When an O atom (bonded to 1 In, 1 Ga and 1 Zn; 2.90 Å from the defect) at an O vacancy (charge 0; the missing O was bonded to 1 In, 1 Ga and 2 Zn; nearest metals Zn at 1.4 Å, Zn at 1.7 Å, In at 2.3 Å, Ga at 2.7 Å and Ga at 3.1 Å) in amorphous phase of InGaZnO<sub>4</sub> (3 K/ps quench) is calculated with LAK on r2SCAN geometries (remark: such values missed their lab check; a learned potential made the glass; includes a lasting rearrangement of the glass), the quadrupole coupling C_Q of ¹⁷O is -4.10 MHz.